Computed values

ordered MgGe0.5Si0.5O3 in Cc, under +4.5% shear between [100] and [010] by rigid-ion Morse (force field) -> σ_shear 1.175 GPa
Hg5CdTe6 in P31m, under +2.25% shear between [1-100] and [0001] by Stillinger-Weber (force field) -> σ_shear 0.310 GPa
ordered TaW0.5Mo0.5Al6 in Pmmm, under +3% shear between [001] and [010] by EAM (force field) -> σ_shear 1.085 GPa
W2TiVO8 in Pmmm, +1.8% shear strain between [010] and [001] by DFT (PBE) (remark: doubtful) -> σ_shear 0.937 GPa
NbZrN2 in P3m1, under +1.5% shear between [1-100] and [0001] by CHGNet 0.3.0 (machine-learned potential) -> σ_shear 0.231 GPa
Al5RuW2 in P4/mmm, under +2.25% shear between [100] and [001] by MACE-MPA-0 (machine-learned potential) -> σ_shear 1.781 GPa
Al2PCl2Br in P2/m, under +1.5% shear between [001] and [010] by PBE+D3(BJ) (remark: doubtful: the cell may not be fully relaxed) -> σ_shear 0.132 GPa
ordered Hf0.25Ti0.75O2 in P-4m2, under +4.5% shear between [110] and [001] by GFN1-xTB (tight binding) -> σ_shear 2.211 GPa
ordered In0.625Ga0.375 in Pmmm, under +6.75% shear between [001] and [010] by DFT (PBEsol) -> σ_shear 0.592 GPa
GaCuAsBr in I212121, under +2.25% shear between [100] and [010] by DFT (PBE) (remark: doubtful) -> σ_shear 0.739 GPa
Fe2PrGe2 in I4/mmm, under +2.25% shear between [100] and [001] by DFT (PBEsol) -> σ_shear 1.635 GPa
CuHfF6 in P-1, +1.5% shear strain between [100] and [010] by DFT (PBEsol) (remark: doubtful) -> σ_shear 0.636 GPa
NaScSe2O6 in Pnma, +2.25% shear strain between [010] and [100] by r2SCAN meta-GGA -> σ_shear -0.053 GPa
BiInCs2Cl6 in P4/mmm, under +4.5% shear between [110] and [001] by DFT-LDA -> σ_shear 0.111 GPa
Te in Pm-3m, +4.5% shear strain between [110] and [001] by DFT (PBE) -> σ_shear 0.237 GPa
ordered MoReS2.5Se1.5 in Pm, under +1.5% shear between [010] and [001] by PBE+D3(BJ) -> σ_shear 0.359 GPa